| formula | functional | remark | result |
|---|---|---|---|
| non-crystalline (B$_2$O$_3$)$_{0.538}$(SiO$_2$)$_{0.462}$ | r2SCAN with HSE06's shift | a learned potential made the glass | theoretical Tauc gap 8.20 eV; refractive index (633 nm) 1.455 |
| non-crystalline (HfO$_2$)$_{0.706}$(La$_2$O$_3$)$_{0.176}$(SiO$_2$)$_{0.118}$ | r2SCAN with HSE06's shift | a learned potential made the glass | theoretical Tauc gap 5.66 eV; refractive index (633 nm) 2.013 |
| non-crystalline In$_{17}$Ag$_5$As$_{21}$Se$_{57}$ (at.%) | r2SCAN with HSE06's shift | a learned potential made the glass; this method failed a lab check: Tauc gap, between like materials | theoretical Tauc gap 1.33 eV |
| non-crystalline (Al$_2$O$_3$)$_{0.538}$(ZrO$_2$)$_{0.462}$ | r2SCAN with HSE06's shift | a learned potential made the glass | theoretical Tauc gap 5.54 eV; refractive index (633 nm) 1.845 |
| non-crystalline Al$_{0.89}$Ba$_{0.11}$O$_{0.68}$N$_{0.51}$ | r2SCAN with HSE06's shift | a learned potential made the glass | theoretical Tauc gap 4.31 eV; refractive index (633 nm) 1.889 |
| non-crystalline (La$_2$O$_3$)$_{0.235}$(TiO$_2$)$_{0.407}$(ZrO$_2$)$_{0.358}$ | r2SCAN with HSE06's shift | a learned potential made the glass | theoretical Tauc gap 4.63 eV; refractive index (633 nm) 2.146 |
| amorphous Y76Sr24 oxide | r2SCAN with HSE06's shift | a learned potential made the glass | theoretical Tauc gap 4.87 eV; refractive index (633 nm) 1.934 |
| non-crystalline SnO$_2$–In$_2$O$_3$–Ga$_2$O$_3$ (80.2 mol% SnO$_2$, 15 mol% In$_2$O$_3$, 4.8 mol% Ga$_2$O$_3$) | r2SCAN with HSE06's shift | a learned potential made the glass | theoretical Tauc gap 2.17 eV; refractive index (633 nm) 2.094 |
| non-crystalline Ge$_{16}$Sb$_{19}$Te$_{22}$S$_{43}$ (at.%) | r2SCAN with HSE06's shift | a learned potential made the glass; this method failed a lab check: Tauc gap, between like materials | theoretical Tauc gap 1.27 eV |
| amorphous Sb39Sn6Te29Se26 | r2SCAN with HSE06's shift | a learned potential made the glass; this method failed a lab check: Tauc gap, between like materials | theoretical Tauc gap 0.744 eV |
| non-crystalline (Bi$_2$O$_3$)$_{0.143}$(HfO$_2$)$_{0.069}$(ZrO$_2$)$_{0.057}$(TeO$_2$)$_{0.731}$ | r2SCAN with HSE06's shift | a learned potential made the glass | theoretical Tauc gap 3.63 eV; refractive index (633 nm) 2.177 |
| non-crystalline Si$_{0.78}$B$_{0.22}$O$_{1.59}$N$_{0.2}$ | r2SCAN with HSE06's shift | a learned potential made the glass | theoretical Tauc gap 6.80 eV; refractive index (633 nm) 1.496 |